First-principles data

| Crystal | Space group | System | Method | Remark | Energy relative to the unstrained cell [meV/atom] |
|---|---|---|---|---|---|
| Sr$_3$Sc$_2$O$_6$ | I4/mmm | +2.4% (001) biaxial strain | DFT (r2SCAN) | doubtful: two programs disagree under PBEsol | 12.50 |